First-principles data

With rev-vdW-DF2, we obtain for CaPt2In(10-10) [P63/mmc, No. 194] (7.9 Å film) (remark: doubtful: it includes the strain energy of another functional's geometry) a specific surface energy of 1.42 J/m^2.
With LDA, we obtain for Sc6GeSe2S3(010) [C2/m, No. 12] (16.8 Å film) (remark: doubtful: it includes the strain energy of another functional's geometry) a specific surface energy of 1.14 J/m^2.
Calculations on BaCuBi(110) [I41md, No. 109] (8.3 Å film) with GGA-PBEsol yield a specific surface energy of 0.55 J/m^2.
Calculations on the (100) surface of WFeIr2 [I4/mmm] (7.7 Å film) with r²SCAN (remark: doubtful: it includes the strain energy of another functional's geometry) yield a specific surface energy of 3.35 J/m^2.
Calculations on Sr2Cu(010) [C2/m, No. 12] (4.3 Å film) with SevenNet-l3i5 (machine-learned potential) yield a specific surface energy of 0.36 J/m^2.
Calculations on Ag2CuZn3(010) [Cmmm, No. 65] (6.3 Å film) with HSE06 (remark: doubtful: it includes the strain energy of another functional's geometry) yield a specific surface energy of 1.08 J/m^2.
Calculations on La2ZnPtO6(010) [P21/c, No. 14] (11.4 Å film) with MACE-MPA-0+D3(BJ) (machine-learned potential) yield a specific surface energy of 1.48 J/m^2.
Calculations on BaCu2Si(10-10) [P63/mmc, No. 194] (3.6 Å film) with r²SCAN yield a specific surface energy of 1.14 J/m^2.